| formula | symmetry | system | functional | remark | result |
|---|---|---|---|---|---|
| hydrolytic Si–N scission mediated by aqueous NH<sub>3</sub> in a SiF<sub>3</sub>-NHSiH<sub>3</sub> cluster representing silicon nitride | - | 3 extra explicit H2O, [etchant] = 1 M, associative alternative to the lowest pathway found | PBE0-D3(BJ)/SMD//B3LYP-D4 | this method missed its lab check; the vibrations don't confirm a saddle; ωB97M-V's Si-N barriers are far below those from measured etch rates | Δ‡G at 25 °C (greatest increase from the reactants or any preceding local minimum) 30.0 kJ/mol |
| rearranged form of amorphous SiO2 with F | - | one impact of a neutral 25 eV Ar atom, incident along the normal, on a line that passes 0.81 Å from F at the top and 1.47 Å from Si 1.3 Å below the top, slab at 0 K, at the moment of the greatest force on the projectile | RPBE on r2SCAN geometries | not checked against measurements; one trajectory, not a mean; a learned potential made the glass | potential energy V (zero for the slab at rest with the projectile far away) 8.40 eV |
| amorphous InGaZnO4 | - | O atom (bonded to 1 In, 1 Ga and 1 Zn; 2.85 Å from the defect) at interstitial H (charge -1; as H on metal; nearest metals Ga at 1.8 Å, In at 2.0 Å, Zn at 2.3 Å, Ga at 2.9 Å and In at 3.2 Å) | HSE06 on r2SCAN geometries | such values missed their lab check; a learned potential made the glass; usually not the lowest form at this charge; includes a lasting rearrangement of the glass | ¹⁷O NMR quadrupolar coupling parameter C_Q -3.44 MHz |
| gas-phase ligand exchange Ni(CH2CHCH2)Cp + AlCl3 → NiCpCl + Al(CH2CHCH2)Cl2 | - | - | ωB97X-D3(BJ) | - | d(Ni–Cl) of the new bond in the first product 2.10 Å; Mayer bond order of the first product's new nickel–chlorine bond 1.02; partial atomic charge (Hirshfeld) on Ni in product 1 0.26 e; r(Al–C) for the bond formed in the second product 1.94 Å; Al-C Mayer BO (bond formed, product 2) 1.52; Hirshfeld charge at the Al center of the second product 0.48 e |
| bare Mo(110) | - | O atom (in C10H14CuO4; bonded to C, and to Mo of the surface) of the adsorbed product of the step Cu(acac)2 → Cu(acac)* + acac*, coverage 0.89 per nm² | RPBE ΔSCF on r2SCAN+rVV10 geometries | its lab check passed, but had no case like this; the product may have lower forms | O 1s BE (vs. E<sub>F</sub>, one-point calibration to experiment) 530.81 eV |
| gas-phase dissociation SiMe(OSiH3) → SiMe + SiH3O | - | - | r2SCAN-D4//ωB97X-D3(BJ) | not checked against measurements | dissociation energy at 0 K 5.14 eV |
| CH<sub>3</sub>F_ads on rhodium (211) | - | - | rev-vdW-DF2 | this method missed its lab check on binding energies | free energy of adsorption with harmonic vibrational contributions at 200 °C and 10 Pa 0.66 eV; free energy of adsorption with harmonic vibrational contributions at 300 °C and 10 Pa 0.86 eV; free energy of adsorption with harmonic vibrational contributions at 400 °C and 10 Pa 1.05 eV |
| complexation of aqueous [TaO(OH)<sub>3</sub>(H<sub>2</sub>O)<sub>2</sub>] by C<sub>3</sub>H<sub>7</sub>NO<sub>2</sub> to form [TaO(C<sub>3</sub>H<sub>7</sub>NO<sub>2</sub>)(OH)<sub>3</sub>(H<sub>2</sub>O)] with loss of H<sub>2</sub>O | - | ligand, in any protonation state: L-alaninate | LC-ωPBE-D3(BJ)/SMD//B3LYP-D4 with no outer waters | not checked against measurements, and ωB97M-V/SMD's mean absolute error on binding constants is 8.1 log units | log10 equilibrium constant (25 °C) 4.1 |
| sp²-hybridized amorphous BN | - | one NH3 molecule, most stable site in a single supercell, center 2.39 Å from the nearest unperturbed host atom, shortest guest–host distance d(N–B) = 1.55 Å | PBE0-D3(BJ) on r2SCAN+rVV10 geometries | not checked against measurements; the glass is a bond-switching model; bonds of the glass change; for the intact gas, which may also react with the glass; counted from a lower form of the glass | solution energy (relative to the free gas, negative if bound) -3.34 eV |
| Sb-doped wurtzite GaN with Sb on 4.17% of cation sites | - | stress-free, Ga<sub>46</sub>Sb<sub>2</sub>N<sub>48</sub> SQS supercell, one configuration | DFT-r2SCAN | not checked against measurements | c-axis longitudinal speed of sound under open-circuit conditions 7.70 km s⁻¹ |
| gas-phase dissociative electron attachment e⁻ + Ta(vinyl)Cl4 → TaCl4⁻ + C2H3 | - | - | PBE0-D3(BJ)//ωB97X-D3(BJ) | not checked against measurements; a ground state's spin is unsure | thermochemical threshold at 0 K 0.90 eV |
| a free-standing (-101) film of 4 cation layers cut from monoclinic (P21/c) HfO2 | - | bare | r2SCAN+rVV10 | not checked against measurements; the film left that phase as it relaxed, and what it became depends on the search | half the slab's total excess 2D stress along the 5.18 Å lattice vector (tensile positive) -2.88 N/m; half the slab's total excess 2D stress perpendicular to the 5.18 Å lattice vector (tensile positive) 1.52 N/m; magnitude of the excess shear stress per face along the 5.18 Å cell edge 0.01 N/m |
| the aqueous cleavage of the Si-Br bond of SiH(SiH3)2-Br (a cluster model of silicon after a halogen's etch) by water (helped by HF) | - | 3 further explicit waters, etchant at 1 mol/L, an alternative to the lowest path found, direct path with no adduct | PBE0-D3(BJ)/SMD//B3LYP-D4 | this method missed its lab check | Δ‡G at 25 °C (greatest increase from the reactants or any preceding local minimum) 44.0 kJ/mol |
| silicon (Si) | Fd-3m | biaxial tension, ε<sub>xx</sub> = ε<sub>yy</sub>, σ<sub>zz</sub> = 0, z ⊥ (110) | DFT-r2SCAN | - | ρv² of the softest acoustic branch as q → 0 (ε<sub>biaxial</sub> = 14%) 24.7 GPa |
| Ti(HI)NI adsorbed on N/Ti-terminated TiN(100) | - | - | r2SCAN+rVV10//rev-vdW-DF2 | the same calculation in rev-vdW-DF2 missed its lab check | formation energy relative to Ti(s), HI(g), NH<sub>3</sub>(g) and H<sub>2</sub>(g) -2.91 eV |
| B1-MgO/B1-CaO (110) superlattice | - | 1 and 1 cation planes in turn, stress-free, space group P4/mmm, pseudocubic axes a ≤ b, single domain at 0 K and fixed strain | DFT-PBEsol | not checked against measurements; r2SCAN+rVV10 misses the rise in permittivity seen in real (Be,Mg)O films | cross-plane relative permittivity ε<sub>r</sub> between applied fields of ±1 MV/cm 34.2; field-induced out-of-plane polarization at 1 MV/cm 2.94 μC/cm²; volumetric energy density on charging to 1 MV cm⁻¹ perpendicular to the layer planes 1.49 J/cm³ |
| antipolar orthorhombic Pbca HfO<sub>2</sub> with a magnesium cation fraction of 3.12% and a compensating oxygen-vacancy concentration of 1.56% of O sites | - | in-plane lattice fixed to the polar phase's (001) plane at -2% biaxial strain, most stable orientation of this phase, one Hf<sub>31</sub>MgO<sub>63</sub> special quasirandom structure | HSE06 on r2SCAN+rVV10 geometries | not checked against measurements | theoretical electronic band gap (counting any defect levels) 5.5 eV |
| reaction between NH<sub>2</sub>OH and In(OH)<sub>2</sub>(OIn(OH)<sub>2</sub>(H<sub>2</sub>O))(H<sub>2</sub>O) in water yielding In(OH)<sub>2</sub>(ONH<sub>2</sub>)(H<sub>2</sub>O) and In(OH)<sub>3</sub>(H<sub>2</sub>O) | - | 1 M in pure H2O, no dissociation, no explicit solvent waters | DLPNO-CCSD(T)/CBS//B3LYP-D4 plus ωB97M-V/SMD solvation | checked against only a few measurements | reaction free energy at 25 °C 19.2 kJ/mol |
| bare (111)-oriented copper surface | - | surface Cu atom (bonded to 9 Cu, and to C of the adsorbate; level with the adsorbate-free surface's top heavy atom) beside the adsorbed product of the step aniline → NHPh* + H* (aniline dissociates at a bond to H), adsorbate coverage of 1.14 per nm² | r2SCAN+rVV10 | the product may have lower forms | smallest bond length d(Cu–Cu) 2.46 Å; longest Cu-Cu bond distance 2.65 Å; d(Cu–C_ads) 2.39 Å |
| vacancy-compensated Cr-doped Hf<sub>0.5</sub>Zr<sub>0.5</sub>O<sub>2</sub> (monoclinic, P21/c) with 12.5% Cr on cation sites and 3.12% vacancies on O sites | - | stress-free, Hf<sub>14</sub>Zr<sub>14</sub>Cr<sub>4</sub>O<sub>62</sub> SQS supercell, one configuration | DFT (LDA) | not checked against measurements | average ion-clamped dielectric constant ε<sub>∞</sub> 5.45 |
| gaseous HfCl3(OAc)⁺ | - | doublet, cation of: (acetato)trichlorohafnium | ωB97X-D3(BJ) | - | largest Cl–Hf–O bond angle 134 deg; bond angle ∠(O–Hf–O) 63 deg |
| LiTaO3 | R3c | LiNbO3-type structure, in tension along [0001], other stresses relaxed | DFT-r2SCAN | past the first instability in r2SCAN | minimum eigenvalue of the acoustic tensor at 15% tensile strain -15.3 GPa; minimum eigenvalue of the acoustic tensor at 17.5% tensile strain -37.9 GPa |
| YPtP | P-6m2 | crystal structure from r2SCAN | r2SCAN + Boltzmann transport with a constant mean free path | this method missed its lab check | apparent charge-carrier density from the modulus of the mean Hall constant at 295 K 2.00 ×10²² cm⁻³; ratio of Hall mobility to mean free path (in nm) at 295 K 1.76 cm2/V·s |
| NaAg2 | Fd-3m | r2SCAN structure | r2SCAN with spin–orbit coupling + Boltzmann transport with a constant relaxation time | the same calculation in r2SCAN missed its lab check on Hall coefficients for a constant mean free path | low-field Hall coefficient R<sub>0</sub> at T = 295 K -1.08 ×10⁻¹⁰ m³/C |